DFT results

Formula & Case & Method & Remark & Result \\
\hline
bare RuAl(110) & C atom (in C4H9S; bonded to 2 H and 2 C; one of 2 alike) of reacted BuSH (split into C4H9S (on Ru) and H (on Ru)), coverage 1.00 per nm² & RPBE ΔSCF on r2SCAN+rVV10 geometries & not checked against measurements; other products may be lower & core-level C 1s binding-energy shift (relative to C bonded to 2 H and 2 C in gaseous BuSH, the lower in binding energy of 2 such, after adding the adsorbate-free surface's work function) -1.32 eV \\
gas-phase protolysis Ru(CH2CHCH2)2(cod) + HCOOH → Ru(CH2CHCH2)(HCOO)(cod) + CH3CHCH2 & cod: 1,5-cyclooctadiene & transition-state theory with Eckart tunneling on PBE0-D3(BJ)//ωB97X-D3(BJ) & the same calculation in ωB97M-V missed its lab check on rates; part of the path wasn't followed, so the barrier may be higher; a far lower saddle may exist & log10 of the rate constant in cm³ molecule⁻¹ s⁻¹ (100 °C, high-pressure limit) -20.1; log10 of the rate constant in cm³ molecule⁻¹ s⁻¹ (200 °C, high-pressure limit) -19.1; log10 of the rate constant in cm³ molecule⁻¹ s⁻¹ (300 °C, high-pressure limit) -18.3; log10 of the rate constant in cm³ molecule⁻¹ s⁻¹ (400 °C, high-pressure limit) -17.7 \\